formula & space group & case & theory & formation enthalpy [eV atom⁻¹] \\
\hline
RuZn$_3$ & I4/mmm & - & r2SCAN & -0.11 \\
Sc11ThN12 & P4/mmm & - & r2SCAN & -2.07 \\
La6Cu5Sb8 & I-4 & - & PBEsol & -0.89 \\
Pt$_2$AuSn$_2$Te$_2$ & P$\bar{3}$m1 & - & r2SCAN & -0.40 \\
TaVO$_4$ & P2/c & - & r2SCAN+rVV10 & -2.98 \\
AgAl$_2$F$_7$ & Imma & - & r2SCAN & -3.31 \\
sillenite Bi$_{12}$AlO$_{20}$ & - & - & r2SCAN & -1.40 \\
CrWO4 & P21/c & - & r2SCAN+U & -2.26 \\
SnMoO$_4$F$_2$ & P$\bar{1}$ & treated as non-magnetic & r2SCAN+rVV10 & -2.24 \\
Ba4Pd & Cmcm & - & r2SCAN & -0.23 \\
GaZrF$_7$ & Pnma & - & r2SCAN & -3.52 \\
MgZn$_2$BeTe$_4$ & I$\bar{4}$ & - & r2SCAN+rVV10 & -0.61 \\